DFT results

rev-vdW-DF2//r2SCAN+rVV10 run on unpassivated clean GaN(10-10) surface, reaction AlCl3(g) → AlCl2* + Cl* (dissociative adsorption; AlCl2 goes to the N atom and Cl to the Ga atom) at two top atoms that face each other across a trough (bare Ga and bare N), A = 1.32 nm² per surface cell (remark: r2SCAN+rVV10 missed its lab check on barriers) finished: Ea (relative to the adsorbed state) = 0.23 eV, apparent barrier referenced to separated reactants = -2.82 eV, Eb,rev from an intermediate state = 0.16 eV
RPBE//r2SCAN+rVV10 run on clean copper (110) surface, reaction SiH2Cl2 → SiH2Cl* + Cl* (dissociative adsorption), A = 1.08 nm² per surface cell (remark: r2SCAN+rVV10 missed its lab check on barriers; a lower path may exist) finished: Ea (relative to the adsorbed state) = 0.05 eV, apparent barrier referenced to separated reactants = 0.42 eV, overall kinetic barrier (largest cumulative energy climb between any state and a later one) = 0.42 eV
r2SCAN+rVV10 run on clean monoclinic ZrO₂(-111), reaction TiCl4 → TiCl3* + Cl* (dissociative adsorption), in-plane supercell area of 1.33 nm² (remark: this method missed its lab check on barriers) finished: forward barrier from the adsorbed state = 0.34 eV, E(TS) − E(separated reactants) = -2.71 eV, reverse activation energy = 0.30 eV
PBE0-D3(BJ) on r2SCAN+rVV10 geometries run on Ta₃N₅ (amorphous), reaction Ta-N + H2 → Ta-H + H-N of one molecule with one Ta-N bond, at one representative 2.15 Å Ta–N bond, attacked Ta coordinated by 6 N, leaving N by 4 Ta at 77°, 103° and 163° to that bond (remark: barely checked against measurements; a learned potential made the glass; other bonds change too; probably about 0.2 eV too low, to judge by coupled cluster on molecules; the search is unsure in glasses with a metal; the attacked bond doesn't fully break) finished: barrier height from the molecule's lowest-energy configuration adjacent to the bond = 0.16 eV